Computed values

## Si, Zr in an interstitial position, charge 0, spin 1, about C3v symmetry, nucleus: Si with 4 Si at 2.35 to 2.36 Å, 5.96 Å from the atom with the most spin, mean of 6 alike
r²SCAN on HSE06 geometries results
remark: the ground state is unsure; not fully relaxed
net spin on the atom (in its Voronoi cell): 0.008 electrons